First-principles data

hydroxylated (1-102)-oriented α-Al2O3 slab with 4.1 singly coordinated and 4.1 bridging OH groups per nm², C atom (in C5H7O2; bonded to 3 H and C; one of 2 alike) of reacted acetylacetone (enol) (split into C5H7O2 (on Al) and H (on O)), coverage 0.82 per nm² by r2SCAN ΔSCF on r2SCAN+rVV10 geometries (remark: other products may be lower) => core-level C 1s binding energy (from the vacuum level of the adsorbate-free surface, calibrated to one measured line) 290.19 eV
α-cristobalite SiO2(101) with 4.9 single silanols per nm², C atom (in C6H18N3O3Zr; bonded to 3 H and N; one of 5 alike) of the adsorbed product of the step O-Zr(NMe2)3* + O3 → O-Zr(NMe2)2(NMeCH2-OOOH)* (earlier: Zr(NMe2)4 binds at O-H and loses NMe2 as HNMe2), coverage 0.61 per nm² by r2SCAN ΔSCF on r2SCAN+rVV10 geometries (remark: its lab check passed, but had no case like this; the product may have lower forms) => core-level C 1s binding energy (from the vacuum level of the adsorbate-free surface, calibrated to one measured line) 290.87 eV
Si(100)-(2×1), with one F on each dimer atom, C atom (in C6H18N3Sn; bonded to 3 H and N; one of 6 alike) of reacted Sn(NMe2)4 (split into C6H18FN3Sn (with F from the slab, with no bond to the surface) and C2H6N (on Si)), coverage 0.85 per nm² by HSE06 ΔSCF on r2SCAN+rVV10 geometries (remark: its lab check passed, but had no case like this; other products may be lower) => core-level C 1s binding energy (from the vacuum level of the adsorbate-free surface, calibrated to one measured line) 291.47 eV
pristine (-111) facet of m-ZrO2, C atom (bonded to O and Co) of intact adsorbed CoCp(CO)2, coverage 0.75 per nm² by r2SCAN ΔSCF on r2SCAN+rVV10 geometries (remark: its lab check passed, but had no case like this; less sure, as electrons probably drifted into a level that the hole pulls down) => core-level C 1s binding energy (from the vacuum level of the adsorbate-free surface, calibrated to one measured line) 291.42 eV
hydroxylated m-HfO2(-111) with terminal and bridging OH coverages of 2.3 and 2.3 nm⁻², C atom (bonded to 3 H and C; one of 2 alike) of intact adsorbed SiH3(NEt2), coverage 0.76 per nm² by r2SCAN ΔSCF on r2SCAN+rVV10 geometries (remark: its lab check passed, but had no case like this) => core-level C 1s binding energy (from the vacuum level of the adsorbate-free surface, calibrated to one measured line) 289.51 eV
Ru(0001) (clean surface), C atom (bonded to O and Co) of intact adsorbed Co(CO)3(NO), coverage 0.99 per nm² by RPBE ΔSCF on r2SCAN+rVV10 geometries (remark: its lab check passed, but had no case like this; partly dissociated, with a bond stretched by over 18%) => core-level C 1s binding energy (from the Fermi level, calibrated to one measured line) 285.67 eV
Pt(111) (clean surface), C atom (in C9H15Pt; bonded to H, 2 C and Pt; one of 2 alike) of the adsorbed product of the step Pt(MeCp)Me3 → C9H15Pt* + H* (Pt(MeCp)Me3 dissociates at a C-H bond of the ring's methyl), coverage 0.94 per nm² by PBEsol ΔSCF on r2SCAN+rVV10 geometries (remark: its lab check passed, but had no case like this; the program warned about the relaxation's electronic state; the product may have lower forms) => core-level C 1s binding energy (from the Fermi level, calibrated to one measured line) 284.47 eV
Cu(111) (clean surface), C atom (in CO; bonded to O, and to 3 Cu of the surface; one of 2 alike) of the adsorbed product of the step W(CO)5* → W(CO)4* + CO* (earlier: W(CO)6 dissociates at its bond to CO), coverage 1.14 per nm² by PBEsol ΔSCF on r2SCAN+rVV10 geometries (remark: its lab check passed, but had no case like this; the product may have lower forms) => core-level C 1s binding energy (from the Fermi level, calibrated to one measured line) 285.76 eV
clean (10-10)-oriented GaN surface, C atom (bonded to H, N and 2 C; one of 2 alike) of intact adsorbed SiH3(NiPr2), coverage 1.01 per nm² by PBEsol ΔSCF on r2SCAN+rVV10 geometries (remark: its lab check passed, but had no case like this; at best metastable, as a reacted form is lower) => core-level C 1s binding energy (from the vacuum level of the adsorbate-free surface, calibrated to one measured line) 291.33 eV
β-Si3N4(0001) surface with 6.0 NH2 and 6.0 NH groups per nm², C atom (in a molecule with no bond to the surface; bonded to 2 H, N and C; one of 4 alike) of intact adsorbed Zr(NEtMe)4, coverage 0.67 per nm² by PBEsol ΔSCF on r2SCAN+rVV10 geometries (remark: its lab check passed, but had no case like this) => core-level C 1s binding energy (from the vacuum level of the adsorbate-free surface, calibrated to one measured line) 290.18 eV
hydroxylated wurtzite ZnO(0001) (5.6 bridging OH/nm²), C atom (in C5H13InNO; bonded to 2 H, N and C) of the adsorbed product of the step O-InMe(dmp)* + H2O → O-In(OH)(dmp)* + CH4 (earlier: InMe2(dmp) binds at O-H and loses Me as CH4; dmp = 3-dimethylaminopropyl), coverage 0.92 per nm² by r2SCAN ΔSCF on r2SCAN+rVV10 geometries (remark: its lab check passed, but had no case like this; the slab has an unscreened polarization field; the slab's own field lowers the top's lines by roughly 0.2 eV against the substrate's; the product may have lower forms) => core-level C 1s binding energy (from the vacuum level of the adsorbate-free surface, calibrated to one measured line) 289.52 eV
clean Ge(100)-p(2×2) with buckled dimers, C atom (in C4H12NSi; bonded to 3 H and C; one of 2 alike) of the adsorbed product of the step SiH2(NEt2)2 → SiH2(NEt2)* + NEt2*, coverage 0.78 per nm² by r2SCAN ΔSCF on r2SCAN+rVV10 geometries (remark: its lab check passed, but had no case like this; the product may have lower forms) => core-level C 1s binding energy (from the vacuum level of the adsorbate-free surface, calibrated to one measured line) 289.14 eV
W(110) (clean surface), C atom (bonded to 2 H and C, and to 3 W of the surface; one of 2 alike) of intact adsorbed (2,4-dimethylpentadienyl)(ethylcyclopentadienyl)ruthenium, coverage 0.88 per nm² by r2SCAN ΔSCF on r2SCAN+rVV10 geometries (remark: its lab check passed, but had no case like this; partly dissociated, with a bond stretched by over 18%) => core-level C 1s binding energy (from the Fermi level, calibrated to one measured line) 284.47 eV
hydroxylated anatase TiO2(001), with 4.7 terminal OH per nm², C atom (in C2H6Al; bonded to 3 H and Al; C-Al 1.95 Å) of the adsorbed product of the step O-H* + AlMe3 → O-AlMe2* + CH4, coverage 0.78 per nm² by r2SCAN ΔSCF on r2SCAN+rVV10 geometries (remark: its lab check passed, but had no case like this; the real surface's full reconstruction is left out; the product may have lower forms) => core-level C 1s binding energy (from the vacuum level of the adsorbate-free surface, calibrated to one measured line) 288.02 eV
clean β-Ga2O3(010) surface, C atom (in CHO2; bonded to H and 2 O) of reacted HCOOH (split into CHO2 (on Ga) and H (on O)), coverage 0.73 per nm² by r2SCAN ΔSCF on r2SCAN+rVV10 geometries (remark: its lab check passed, but had no case like this; the surface is metastable, as it has a lower form; other products may be lower; less sure, as electrons probably drifted into a level that the hole pulls down) => core-level C 1s binding energy (from the vacuum level of the adsorbate-free surface, calibrated to one measured line) 295.05 eV
bare Si0.5Ge0.5(100), with buckled dimers (p(2×2)), C atom (bonded to 3 H and C; one of 2 alike) of intact adsorbed iPrOH, coverage 0.82 per nm² by r2SCAN ΔSCF on r2SCAN+rVV10 geometries (remark: one random arrangement of the alloy) => core-level C 1s binding energy (from the vacuum level of the adsorbate-free surface, calibrated to one measured line) 290.17 eV
bare InP(110), C atom (in C2H6Al; bonded to 3 H and Al; C-Al 1.98 Å) of the adsorbed product of the step AlMe3 → AlMe2* + Me*, coverage 0.68 per nm² by r2SCAN ΔSCF on r2SCAN+rVV10 geometries (remark: its lab check passed, but had no case like this; the product may have lower forms) => core-level C 1s binding energy (from the vacuum level of the adsorbate-free surface, calibrated to one measured line) 288.54 eV
AlN(0001) with a 3:4 ratio of adsorbed F to top-layer Al, C atom (bonded to 2 H, C and Zn, and to Al of the surface; C-C 1.57 Å, C-Zn 1.96 Å, C-surface Al 2.20 Å) of intact adsorbed ZnEt2, coverage 1.00 per nm² by PBEsol ΔSCF on r2SCAN+rVV10 geometries (remark: its lab check passed, but had no case like this; the slab has an unscreened polarization field; the slab's own field lowers the top's lines by roughly 0.55 eV against the substrate's; at best metastable, as a reacted form is lower; a bond of the surface opens) => core-level C 1s binding energy (from the vacuum level of the adsorbate-free surface, calibrated to one measured line) 290.38 eV
bare Pd(111), C atom (bonded to H and 2 C, and to 2 Pd of the surface) of intact adsorbed Ru(EtCp)2, coverage 0.95 per nm² by PBEsol ΔSCF on r2SCAN+rVV10 geometries (remark: its lab check passed, but had no case like this; partly dissociated, with a bond stretched by over 18%) => core-level C 1s binding energy (from the Fermi level, calibrated to one measured line) 284.23 eV
unfunctionalized (0001) face of hexagonal La2O3, C atom (bonded to H, O and 2 C) of intact adsorbed iPrOH, coverage 0.83 per nm² by HSE06 ΔSCF on r2SCAN+rVV10 geometries (remark: its lab check passed, but had no case like this; a little less sure, as it converged slowly) => core-level C 1s binding energy (from the vacuum level of the adsorbate-free surface, calibrated to one measured line) 291.20 eV
hydroxylated rutile SnO2(110) (OH_t 4.7 nm⁻², OH_br 4.7 nm⁻²), C atom (in C2F3O2; bonded to 2 O and C) of the adsorbed product of the step OH* + CF3COOH → O2CCF3* + H2O, coverage 0.78 per nm² by PBEsol ΔSCF on r2SCAN+rVV10 geometries (remark: its lab check passed, but had no case like this; the product may have lower forms; less sure, as electrons probably drifted into a level that the hole pulls down) => core-level C 1s binding energy (from the vacuum level of the adsorbate-free surface, calibrated to one measured line) 293.98 eV
Al(111) (clean surface), C atom (bonded to 3 H and C; one of 4 alike) of intact adsorbed Si(OEt)4, coverage 0.91 per nm² by PBEsol ΔSCF on r2SCAN+rVV10 geometries (remark: its lab check passed, but had no case like this; the hole is probably overscreened in this small cell; a charge-transfer final state, so the main line may lie higher) => core-level C 1s binding energy (from the Fermi level, calibrated to one measured line) 286.33 eV
Mo(110) with half a monolayer of O adsorbed at three-fold hollows in a (2×1) pattern, C atom (in C12H30HfN3; bonded to 3 H and C; one of 6 alike) of reacted Hf(NEt2)4 (split into C12H30HfN3 (on O) and C4H10N (on Mo)), coverage 0.55 per nm² by r2SCAN ΔSCF on r2SCAN+rVV10 geometries (remark: its lab check passed, but had no case like this; other products may be lower) => core-level C 1s binding energy (from the Fermi level, calibrated to one measured line) 284.52 eV
symmetrically dimerized bare diamond(100)(2×1) surface, surface C atom (bonded to 3 C, and to Hf of the adsorbate; 0.2 Å above the adsorbate-free surface's top heavy atom) beside intact adsorbed HfCl4, coverage 0.99 per nm² by PBEsol ΔSCF on r2SCAN+rVV10 geometries (remark: its lab check passed, but had no case like this; a lower magnetic state wasn't used) => core-level C 1s binding energy (from the vacuum level of the adsorbate-free surface, calibrated to one measured line) 289.63 eV, core-level C 1s binding-energy shift (relative to the substrate's own line) -1.43 eV